1. SrLa<sub>3</sub>Al<sub>8</sub> (space group P3m1): DFT-PBEsol density of states within about 0.4 eV of the Fermi level 0.602 states/eV per atom
2. Ti<sub>4</sub>Co<sub>7</sub>Si<sub>6</sub> (space group Im-3m): DFT-r2SCAN density of states within about 0.4 eV of the Fermi level 0.722 states/eV per atom
3. LaPd<sub>4</sub>Ga (space group Cmmm), Pb<sub>Ga</sub>, site fraction 1/6: r2SCAN+SOC density of states within about 0.4 eV of the Fermi level 0.357 states/eV per atom
4. Ni<sub>3</sub>GaTe<sub>2</sub>, Sn<sub>Ga</sub> in a sheet, with 25% tin: r2SCAN+SOC density of states within about 0.4 eV of the Fermi level 0.597 states/eV per atom